Calculated properties

Q: What does SCAN give for SnSi3CGe3 (space group Pmm2) (remark: doubtful)?
A: The effective mass of electrons is 0.19 m0.

Task: estimate the optB88-vdW result for trigonal Cd2PbSSe2 (space group P-3m1).
Answer: heat of formation -0.66 eV per atom